crystal & functional & remark & result \\
\hline
Na(100) (Im$\bar{3}$m)/NdOCl(001) (P4/nmm) & r²SCAN+rVV10 & this method failed a lab check: work of separation & separation work 0.266 J m⁻² \\
SnSb2Te4 on PtTe2 & r²SCAN+rVV10 & - & adhesion energy 15.5 meV/Å^2; interlayer distance 3.62 Å; interfacial dipole step ΔV 0.0124 eV \\
MgF$_{2}$(100) (P4$_{2}$/mnm)/Al$_{2}$O$_{3}$(100) (C2/m) & r²SCAN+rVV10 & - & separation work 0.809 J m⁻²; shortest nearest-neighbour distance across the interface 1.86 Å; interface dipole barrier 1.03 eV \\
interface of Al$_{0.375}$Ga$_{0.625}$N with Al$_{0.25}$Ga$_{0.75}$N, pseudomorphic on GaN(0001) & HSE06 with spin–orbit coupling & - & CBO (Al$_{0.25}$Ga$_{0.75}$N relative to Al$_{0.375}$Ga$_{0.625}$N) -0.142 eV; theoretical bandgap of Al$_{0.375}$Ga$_{0.625}$N 3.88 eV; theoretical bandgap of Al$_{0.25}$Ga$_{0.75}$N 3.68 eV \\
ZrS$_{2}$/phosphorene vdW heterojunction & r²SCAN+rVV10 & unreliable, as it has next to no gap & adhesion energy 16.4 meV/Å^2; interlayer distance 3.39 Å; interfacial dipole step ΔV 0.121 eV \\
R-3m B6As(01-12) on P63/mmc LiO(0001) & r²SCAN+rVV10 & - & separation work 4.37 J m⁻²; shortest nearest-neighbour distance across the interface 1.33 Å; interface dipole barrier 2.60 eV \\
NaMgF$_{3}$(010) (Pnma)/Rh$_{2}$O$_{3}$(100) (Pbcn) & r²SCAN+rVV10 & - & separation work 2.04 J m⁻²; shortest nearest-neighbour distance across the interface 2.08 Å; interface dipole barrier -0.142 eV \\
film of La$_{2}$O$_{2}$Se(0001) (P$\bar{3}$m1) on La$_{2}$O$_{3}$(0001) (P$\bar{3}$m1) & r²SCAN+rVV10 with HSE06 band edges & - & VBO (La$_{2}$O$_{2}$Se relative to La$_{2}$O$_{3}$) 1.57 eV; CBO (La$_{2}$O$_{2}$Se relative to La$_{2}$O$_{3}$) -0.441 eV \\
interface between Ir(111) and wurtzite-structured ZnO(11$\bar{2}$0) & r²SCAN+rVV10 & - & interfacial distance 2.13 Å \\
interface of Al$_{0.125}$Ga$_{0.875}$As$_{0.4375}$Sb$_{0.5625}$ with In$_{0.4375}$Al$_{0.5625}$As, pseudomorphic on AlAs$_{0.5}$Sb$_{0.5}$(001) & HSE06 with spin–orbit coupling & - & CBO (In$_{0.4375}$Al$_{0.5625}$As relative to Al$_{0.125}$Ga$_{0.875}$As$_{0.4375}$Sb$_{0.5625}$) -0.0241 eV; VBO (Al$_{0.125}$Ga$_{0.875}$As$_{0.4375}$Sb$_{0.5625}$ relative to In$_{0.4375}$Al$_{0.5625}$As) 0.654 eV; theoretical bandgap of Al$_{0.125}$Ga$_{0.875}$As$_{0.4375}$Sb$_{0.5625}$ 0.840 eV; theoretical bandgap of In$_{0.4375}$Al$_{0.5625}$As 1.47 eV \\
Fm-3m TbN(100) on Pnma GeS(100), fit 2 & r²SCAN+rVV10 & - & separation work 0.915 J m⁻²; shortest nearest-neighbour distance across the interface 2.05 Å; interface dipole barrier -1.72 eV \\
RuAl(100) (Pm$\bar{3}$m) on a KNdTe$_{2}$(10$\bar{1}$4) (R$\bar{3}$m) substrate & r²SCAN+rVV10 with HSE06 band edges & this method failed a lab check: a barrier's change between two metals on one substrate; 4f levels left out & electron injection barrier 0.306 eV; hole injection barrier 1.28 eV \\